Simulation summary

* hydroxylated wurtzite ZnO(0001) (5.6 bridging OH/nm²), surface O atom (bonded to 2 Zn, and to Sn of the adsorbate; 0.2 Å above the adsorbate-free surface's top heavy atom) beside the adsorbed product of the step O-SnMe3* + H2O → O-SnMe2(OH)* + CH4 (earlier: SnMe4 binds at O-H and loses Me as CH4), θ = 0.92 nm⁻²: r2SCAN ΔSCF on r2SCAN+rVV10 geometries (remark: its lab check passed, but had no case like this; the slab has an unscreened polarization field; the product may have lower forms) final-state (screening) contribution to the O 1s binding energy shift from the substrate line 0.09 eV
* amorphous In3GaZn2O8 capped with amorphous Al2O3, O atom (bonded to 3 Al at 1.83 to 1.93 Å; 4.7 Å from the defect's centre; 4.0 Å into the amorphous Al2O3 from the interface) at an O vacancy (charge +2; 0.4 Å into the amorphous Al2O3 from the interface) in a stack: PBEsol ΔSCF on HSE06 geometries (remark: atoms' shifts narrowly missed their lab check; one small model of the interface; includes a wider rearrangement of the stack) final-state (screening) contribution to the O 1s binding energy shift relative to the same atom in the defect-free structure -0.01 eV